Simulation summary

formula, symmetry, system, method, remark, result
monoclinic Sn₃ZrSe₈, #10, "As_Se defect (site 1 of 3), 1 out of 16", r2SCAN+D3(BJ), -, calculated HOMO-LUMO energy gap ΔEHL 0.000 eV
tetragonal Ga₂Ir₃Fe, #123, "(101) facet, 5.7 Å thick", HSE06, doubtful: it includes the strain energy of another functional's geometry, surface energy 2.4 J m⁻²
CsRbAg6S4, C2/m, -, HSE06, -, Voigt–Reuss–Hill shear modulus 5.10 GPa; polycrystalline Young's modulus (Hill) 13.02 GPa; ν (Hill average) 0.277; polycrystalline longitudinal sound velocity 1.980 km/s; aggregate shear-wave velocity VS 1.101 km/s; ΘD (elastic) 114.2 K
Cd3Zn2S4Te, Imm2, -, HSE06, -, cell length a 4.108 Å; lattice constant b 4.145 Å; c-axis length 29.26 Å